Calculated properties

Calculations on trigonal Hf2SnS6 (P-3m1, #164) with PET-MAD-S 1.6+D3(BJ) (machine-learned potential) yield a lowest optical phonon at the zone centre (negative if imaginary) of 18.27 cm⁻¹.
With PBEsol+DMFT, we obtain for orthorhombic Fe2InB2 (Cmmm, #65) (remark: not the ground state) a largest lasting moment of a d shell in the paramagnet of 0.733 μB, a largest instantaneous moment of a d shell of 1.827 μB and a mass enhancement of the quasiparticles of 2.123.